First-principles data

r²SCAN predicts that a Zr dopant on an In site in InLa2O6Sc (P2_1/c, no. 14) (1 of 4 replaced) has a substitution energy of -3.13 eV.
GGA-PBEsol predicts that a (100)-oriented surface of AlNaSi (P4/nmm, no. 129) (6.2 Å thick film) has a surface energy per unit area of 0.76 J/m2.
GGA-PBEsol predicts that the (100) surface of CdZn2SeTe2 (I-4m2) (6.4 Å film) has an electron affinity χ of 3.89 eV.
MACE-MPA-0 (machine-learned potential) predicts that neutral B at an interstitial site in InSc6Zn (P4/mmm, no. 123) (32-atom supercell, referenced to the pure elements) (remark: doubtful: the cell, or its vacuum, may be too small for this result) has a defect formation enthalpy ΔH_f of -0.04 eV.
GGA-PBEsol predicts that a (001)-oriented surface of CeRu4Sn6 (I-42m, no. 121) (14.6 Å thick film) has a surface energy per unit area of 1.57 J/m2.
HSE predicts that a (101)-oriented surface of AlNb5Sn2 (I4/mcm, no. 140) (6.9 Å thick film) (remark: doubtful: it includes the strain energy of another functional's geometry) has a surface energy per unit area of 2.07 J/m2.
HISS predicts that Cs3I6La (P4_2/m, no. 84) has a theoretical maximum gap around the Fermi energy of 4.665 eV and a theoretical electronic gap between occupied and empty levels of 4.665 eV.
r²SCAN gives the (001) surface of alpha-cristobalite SiO2 (P41212) (10.6 Å film) a surface energy per unit area of 2.22 J/m2. In the lab, SiO2 (amorphous) shows a mean surface energy of 0.259 J/m² (296 K, surface in air, HF solution calorimetry).